First-principles data

Formula & Symmetry & Case & Functional & Remark & Result \\
\hline
gas-phase reaction In(NEt2) → InH + EtN=CHMe & - & - & transition-state theory on CCSD(T)//PBE0-D3(BJ) & not checked against measurements; the saddle lies below the separated products & log10(k∞/s⁻¹) at 200 °C 0.4; log10(k∞/s⁻¹) at 300 °C 2.8; log10(k∞/s⁻¹) at 400 °C 4.5 \\
AlCl3 adsorbed on 4H-SiC(0001), with one H on each top Si atom & - & coverage 1.02 per nm², intact & r2SCAN+rVV10 & not checked against measurements & adsorption energy relative to ½ Al$_{2}$Cl$_{6}$ 0.26 eV \\
amorphous mixed oxide of indium, gallium and zinc in the atomic proportions 2:1:1 & - & In atom (neighbours O at 2.00, 2.07, 2.12, 2.16 and 2.39 Å; nearest metal In at 3.19 Å; 2.89 Å from the defect) at interstitial H (charge 0; as H on metal; nearest metals Ga at 1.9 Å, Zn at 2.6 Å, Ga at 2.7 Å, Ga at 2.8 Å and In at 2.9 Å) & LAK on r2SCAN geometries & a learned potential made the glass; this form is never the stable one in HSE06 & s contribution to the local spin moment in the PAW sphere -0.001 electrons; p spin population ρ$_{p}$ inside the atom's PAW sphere -0.002 electrons; on-site d spin population (PAW sphere) 0.000 electrons \\
Ru (0001), bare & - & reaction Hf(OtBu)4 → Hf(OtBu)3* + OtBu* (Hf(OtBu)4 = tetrakis(tert-butoxo)hafnium) at a full inhibitor layer of acetylacetone (enol) (bound by Hacac → C5H7O2* + ½ H2; 2.5 per nm²), 1.57 nm² cell, gas at 10 Pa & transition-state theory on r2SCAN+rVV10 & not checked against measurements; an unconfirmed saddle; the inhibitors move aside, over an unknown barrier; with estimated vibrations & log10 of the forward prefactor in s⁻¹ at 250 °C, with the adsorbed state as the initial state 11.8; log10 of the rate constant from the adsorbed state in s⁻¹ at 250 °C -8.3 \\
clean TiN (100) facet & - & reaction [C6H6N]* + MoCl5 → Cl* + [C6H6N]MoCl4 at a full inhibitor layer of aniline (bound by aniline → C6H6N* + ½ H2; 4.5 per nm²), 1.78 nm² cell, gas at 10 Pa & transition-state theory on rev-vdW-DF2//r2SCAN+rVV10 & not checked against measurements; from a constrained structure, not a true saddle; in the adsorbed product the ligand only bridges to the surface; its electronic state is in doubt; other bonds change too; the adsorbed precursor is ionized, so this holds only at about one per cell; the top may be a constrained point on the way into the layer; with estimated vibrations & log10 of the net rate per site in s⁻¹ at 250 °C, ignoring competing reactions -13.3; log10 of the net rate per site in s⁻¹ at 400 °C, ignoring competing reactions -10.7; log10 of the net rate per site in s⁻¹ at 550 °C, ignoring competing reactions -9.1 \\
wurtzite GaN in which Mg replaces 2.08% of the cations and O replaces 2.08% of the anions & - & stress-free, one quasi-random Ga47MgN47O cell & LDA & the same calculation in r2SCAN+rVV10 missed its lab check & ordinary component of the high-frequency dielectric tensor, E ⊥ c 5.61; ion-clamped dielectric constant parallel to c 5.77 \\
formation of H$_{2}$O and Si(GeH$_{3}$)(OGeH$_{3}$)(OSiH$_{3}$)$_{2}$ from H$_{2}$O$_{2}$ and Si(GeH$_{3}$)$_{2}$(OSiH$_{3}$)$_{2}$ in aqueous solution & - & undissociated molecules at 1 mol/L in pure water, no explicit solvent & DLPNO-CCSD(T)/CBS//B3LYP-D4 plus ωB97M-V/SMD solvation & checked against only a few measurements & free energy of reaction ΔG$_{r}$ (T = 25 °C) -478.1 kJ/mol \\
Cu & Fm$\bar{3}$m & Cu-site Zr impurity at the edge dislocation (b = 1/2⟨110⟩), Burgers vector 1/2⟨110⟩, line along ⟨112⟩, glide plane (111), one defect per 8.7 Å of line & PBEsol & the same calculation in r2SCAN missed its lab check & defect–dislocation binding energy, positive for attraction 0.59 eV \\
HF on non-crystalline SiO$_{2}$ with 4.1 F per nm² & - & coverage 0.69 per nm², intact & HSE06-D3//r2SCAN+rVV10 & not checked against measurements; one small patch, and a learned potential made the glass; the surface is metastable, as it has a lower form & adsorption energy E$_{ads}$ (negative = exothermic) -0.31 eV \\
amorphous mixed oxide of indium, gallium and zinc in the atomic proportions 2:2:1 & - & O atom (bonded to 1 In and 2 Ga at 1.84 to 2.12 Å) (the lower in coupling of 2 such), defect-free, quenched sample 4 & HSE06 on r2SCAN geometries & such values missed their lab check; a learned potential made the glass & ¹⁷O quadrupole coupling C_Q (eQV_zz/h) 5.82 MHz \\
gas-phase CuHCl fragmenting into CuCl and atomic hydrogen & - & - & B2GP-PLYP-D3(BJ)//ωB97X-D3(BJ) & not checked against measurements; the double hybrid and the other functionals disagree & ΔE$_{diss}$(0 K) 0.83 eV \\
second transition state in the aqueous cleavage of the Zr-N bond of Zr(OH)3-NH2 (a cluster model of the oxidised surface of a nitride of Zr) by HCl & - & 3 further explicit waters, etchant at 1 mol/L, its parts already together, a path on which the metal first binds the new group; at this point: Zr-N breaks & ωB97M-V/SMD//B3LYP-D4 & - & Wiberg bond index of the Zr–N bond to the leaving group 0.07; central Zr atomic charge (IAO) 1.66 e; IAO charge on the leaving N -0.84 e \\
on Mo(111), the step SiH$_{3}$OC(CH$_{3}$)(CHC(CH$_{3}$)(O))(a) → acac(a) + SiH$_{3}$(a) & - & acac: acetylacetonate & RPBE//rev-vdW-DF2 & a lower, chelated state may have been missed; it probably has a faster way to split; only an estimate, as no saddle converged; the top lies below the separated reactants or products & E$_{a}$ from the adsorbed reactant -0.03 eV \\
loss of one F atom from adsorbed Al(C$_{2}$H$_{5}$)F$_{2}$ to the Al/Ir-terminated IrAl(110) surface, leaving Al(C$_{2}$H$_{5}$)F* and F* & - & - & r2SCAN+rVV10//rev-vdW-DF2 & the same calculation in rev-vdW-DF2 missed its lab check & E$_{a}$ from the adsorbed reactant 0.79 eV; E$_{TS}$ − E(gas-phase reactant) -1.61 eV \\
the reaction CN* → C* + N* on Si-terminated ZrSi2(021) (axes c < a < b) & - & - & harmonic transition-state theory on RPBE//rev-vdW-DF2 & - & 200 °C forward rate constant, log10(k/s⁻¹) -5.9; 300 °C forward rate constant, log10(k/s⁻¹) -2.7; 400 °C forward rate constant, log10(k/s⁻¹) -0.4; log10(k$_{rev}$/s⁻¹) at 300 °C, per site at unit coverages -7.7 \\
Ti/Pt(111) (single adatom) & - & - & PBEsol & the same calculation in r2SCAN+rVV10 missed its lab check on barriers & surface migration energy by the hopping mechanism, easiest direction 0.263 eV \\